We ran RPBE on Rh_{Al} in B2 nickel monoaluminide (remark: not checked against measurements) and found that its principal value of the isotropic elastic dipole tensor, P (positive = expansive) is 1.5 eV. We ran DD-r2SCAN on B_{In} in indium phosphide (in its lowest form at each charge) and found that its elastic dipole P at charge 0, with Pij = P δij (positive for expansion of the host) is -16.4 eV. We ran DFT (r2SCAN) on Nb_{Si} in silicon (in its lowest form at each charge) and found that its isotropic elastic dipole in charge state -1 with the Fermi level at the VBM (positive for lattice expansion) is 5.7 eV. When Mn_{Si} in 3C-silicon carbide (in its lowest form at each charge) is calculated with DD-r2SCAN (remark: not checked against measurements), the isotropic elastic dipole in charge state +1 with the Fermi level at the VBM (positive for lattice expansion) is 1.9 eV. We ran RPBE on Pt_{Al} in B2 ruthenium aluminide (Pm-3m) (remark: not checked against measurements) and found that its principal value of the isotropic elastic dipole tensor, P (positive = expansive) is 4.2 eV. When Cu_{Ge} in germanium (in its lowest form at each charge) is calculated with DFT (r2SCAN) (remark: the spin is unsure), the elastic dipole P at charge 0, with Pij = P δij (positive for expansion of the host) is -1.7 eV. When Pb_{Mg} in magnesium oxide (in its lowest form at each charge) is calculated with DFT (r2SCAN) (remark: the supercell may bias an open shell's anisotropy; not checked against measurements), the isotropic elastic dipole in charge state +1 with the Fermi level at the VBM (positive for lattice expansion) is 16.8 eV.